We ran DFT-r2SCAN on cubic CoAl (Pm-3m, No. 221) (stretched along [111] with all other stress components relaxed to a constant 4 GPa hydrostatic pressure, stress and strain in excess of their hydrostatic values) (remark: run without spin, though a magnetic state lies lower at the highest stress) and found that its Co-Al bond length (most elongated bond of this type) under a tensile strain of 12.5% is 2.730 angstrom, its Co-Al bond length (most elongated bond of this type) under a tensile strain of 15% is 2.790 angstrom, its Co-Al bond length (most elongated bond of this type) under a tensile strain of 17.5% is 2.851 angstrom, its Co-Al bond length (most elongated bond of this type) under a tensile strain of 20% is 2.912 angstrom, its Co-Al bond length (most elongated bond of this type) under a tensile strain of 22.5% is 2.972 angstrom and its Co-Al bond length (most elongated bond of this type) under a tensile strain of 25% is 3.033 angstrom.